Calculated properties

When Lu<sub>2</sub>Ni<sub>2</sub>Al (Immm, #71) is calculated with LAK (remark: not checked against measurements), the product ρλ of resistivity and mean free path (constant mean free path, along a) is 9.12 ×10⁻¹⁶ Ω m², the product ρλ of resistivity and mean free path (constant mean free path, along b) is 29.5 ×10⁻¹⁶ Ω m², the product ρλ of resistivity and mean free path (constant mean free path, along c) is 13.0 ×10⁻¹⁶ Ω m² and the product ρλ of resistivity and mean free path (constant mean free path, averaged over directions) is 13.6 ×10⁻¹⁶ Ω m².